At the r2SCAN+rVV10 level, Re substituting for Ta in M-type yttrium tantalate (1 out of 4) shows a total spin magnetic moment of the cell of 2 μB and a largest on-site spin moment of 0.977 μB.
At the DFT-r2SCAN level, InAlSb2 (space group R3m) shows a lattice parameter a of 4.500 angstrom and a lattice parameter c of 22.07 angstrom.
At the DFT-HSE06 level, a neutral Si-on-Ge antisite defect (site 8 of 9) in Ge$_{9}$Si$_{5}$ (space group #8) (42 atoms per supercell) shows a calculated largest energy gap near the Fermi level of 1.030 eV and a calculated E$_{gap}$ (HOMO-LUMO) of 1.030 eV.
At the DFT-HSE06 level, a (110)-oriented surface of Fe$_{4}$MgRh$_{5}$ (space group #123) (film thickness 4.2 Å) shows a magnetization M of 1.85 μ_B/atom.
At the DFT-r2SCAN level, a (101)-oriented surface of AlAuS$_{2}$ (space group #84) (film thickness 12.5 Å) shows an E$_{vac}$ − E$_{VBM}$ of 6.48 eV.
According to r2SCAN+rVV10, Li$_{3}$MnPt$_{4}$Sn$_{4}$ (space group #215) (remark: not the ground state) has a ΔH$_{f}$ of -0.56 eV/atom.
According to DFT-HSE06, Br substituting for I in I$_{4}$K$_{2}$Te (space group #139) (1 out of 16) has a lattice parameter a of 8.325 angstrom, a lattice parameter c of 9.210 angstrom, a mean separation between the doped site and its nearest neighbour (NN) of 2.797 angstrom and a relative change in volume per atom of -1.127 %.
At the DFT-PBEsol level, Ga substituting for Mo in MgMoN2 (space group P63/mmc) (25% Ga) (remark: doubtful: the cells may differ in a second way, such as a distortion that only some of them made, so their differences needn't come from the stated change) shows a calculated largest energy gap near the Fermi level of 0.503 eV.
At the DFT-PBEsol level, Mg2LaAs2 (space group P-3m1) shows a compression modulus of 66 GPa.
At the DFT-PBEsol level, Co substituting for Ir (next to 12 Ir) in Ir$_{7}$Mo (space group #225) (1 out of 28) shows a lattice parameter a of 7.658 angstrom, an average distance from the dopant site to its 12 nearest neighbors of 2.692 angstrom and a relative change in volume per atom of -0.725 %.
According to DFT-PBEsol, a (010)-oriented surface of CoRhSe$_{4}$Ti (space group #8) (film thickness 7.0 Å) has an E$_{vac}$ − E$_{VBM}$ of 5.02 eV.
At the MACE-MPA-0 (machine-learned potential) level, a neutral missing Y atom (6-fold site) in Se$_{2}$TeY$_{4}$ (space group #166) (28-atom supercell, referenced to the pure elements) shows an energy of formation of 1.02 eV.